Calculated properties

According to HSE06 hybrid DFT, a Ga vacancy near the interface of amorphous Al₂O₃ on amorphous InGaZnO₄ (depth in a-InGaZnO₄ = 0.4 Å, relative to interface 1) (remark: one site in one model; a metastable level; this method missed its lab check) has a transition level above valence band of amorphous InGaZnO4 (-2/-3) of 1.37 eV.